- ilmenite-type MgSnO3 in R-3, element: H: the filling of voids (r2SCAN) H atoms taken up per formula unit 3
- PPt8Te7 in R3m, element: H: the filling of voids (a learned potential's choice of filling) H atoms taken up per formula unit 1